Calculations on Fe7Rh2Al (P4/mmm) with DFT (PBEsol) yield a calculated density of 8.77 g/cm3, an energy relative to competing phases of 44 meV atom⁻¹ and a density of states at the Fermi energy of 0.86 per eV per atom.

With hybrid DFT (HSE06), we obtain for KBiO3 (P6322) a ΔH_f of -1.10 eV atom⁻¹.

With DFT (r2SCAN), we obtain for Hf2Sc4C5 (#10) an average volume per atom of 14.0 Å³ per atom.

Calculations on RuNa4P4H2 (#128) with DFT (r2SCAN) yield a ΔH_f of -0.29 eV atom⁻¹.

Calculations on Ta2HgS4 (#25) with r2SCAN+rVV10 yield an average volume per atom of 21.8 Å³ per atom.

With DFT (r2SCAN), we obtain for Al2AuTi (#123) a shear elastic modulus of 76 GPa and an elastic modulus (E) of 192 GPa.

With DFT (r2SCAN), we obtain for Pr2IrAg (P21/m) an incompressibility of 63 GPa.

Calculations on the (20-21) facet of Pt8Rh3Ge (#164) with DFT (r2SCAN) yield an electron work function of 5.45 eV.